DFT results

Task: estimate the PBEsol+D3 result for CdMgGeSiO$_{6}$ (R3) ((0001) plane strained biaxially by +3%).
Answer: calculated E$_{g}$^dir 2.814 eV

Q: What does HSE06@PBE give for BaLi$_{4}$Se$_{2}$I$_{2}$ (P4/mmm)?
A: The calculated E$_{g}$^dir is 2.306 eV.

Q: What does HSE06@PBE give for MgBe2P2 (P-3m1) (-2.4% uniaxial strain along [11-20], other dimensions held)?
A: The calculated E$_{g}$^dir is 3.299 eV.

Task: estimate the GGA-PBE result for Al$_{3}$InO$_{6}$ (Cm).
Answer: calculated E$_{g}$^dir 2.641 eV

Task: estimate the HSE result for BAl$_{2}$N$_{3}$ (Immm).
Answer: calculated E$_{g}$^dir 4.804 eV

Task: estimate the GGA-PBEsol result for GaAlAs2 (P3m1).
Answer: calculated E$_{g}$^dir 0.803 eV

Task: estimate the GGA-PBEsol result for a free-standing 2D crystal of TiHf$_{4}$Se$_{10}$ (strained +2% along both in-plane axes).
Answer: calculated E$_{g}$^dir 0.207 eV

Q: What does LAK give for h-ScN (P63/mmc)?
A: The calculated E$_{g}$^dir is 1.809 eV.
Experimentally, ScN (rock-salt, Fm-3m) has a smallest direct gap of 2.1 eV.